Computed values

Crystal  Symmetry  Case  Functional  Remark  Result
Sr2HfPtO6  C2/m  +3% biaxial strain in the (001) plane  DFT-r2SCAN  -  energy relative to the unstrained cell 18.43 meV/atom; mean in-plane stress, positive in tension 7.509 GPa
Mg2SnS3  P-3m1  -  PET-OMAD-S (machine-learned potential)  without LO-TO splitting  highest zone-center phonon 344 cm-1
SrCaF2  R-3m  -  DFT-HSE06  -  formation energy -3.0 eV/atom
AgAuSn8  C222  +1% biaxial strain parallel to (100)  r2SCAN+SOC  -  volume 26 Å³/atom
Cs2CaCl2I2  I4/mmm  -  DFT-r2SCAN  -  static dielectric constant 6
WMoSe4  R3m  -  r2SCAN+rVV10  -  volume 21 Å³/atom
GeSi2  Imma  +1% axial strain in the [010] direction  r2SCAN0  -  calculated band gap 1.8 eV
Mg2Hg3SeTe4  R3m  -  MACE-MPA-0 (machine-learned potential)  -  lowest optical phonon at the zone centre (negative if imaginary) 16.90 cm⁻¹
AlGa  Cm  -  r2SCAN+SOC  -  volume 22 Å³/atom
MgCd3F8  Immm  -  DFT-r2SCAN  -  highest zone-centre vibration of the computed cell 488.8 cm⁻¹; energy of mixing from MgF2 and CdF2 in the P42/mnm structure 17.31 meV/atom
Y2ScAg3O6  C2/m  -  DFT-r2SCAN  -  volume 16 Å³/atom
Mo2Ru4RhAl  R-3m  -  MACE-MPA-0 (machine-learned potential)  -  formation energy -0.1 eV/atom
EuCa3Zn2  P4mm  -  PET-OMat-S (machine-learned potential)  -  volume 31 Å³/atom
Pb4Br4I3Cl  Cm  -  DFT (LDA)  doubtful: it includes the strain energy of another functional's geometry  formation energy -1.1 eV/atom
SnNbS3Se  P3m1  -  DFT-HSE06  doubtful: it includes the strain energy of another functional's geometry  formation energy -0.7 eV/atom
Zr2As  P-62m  -  DFT-HSE06  -  volume 20 Å³/atom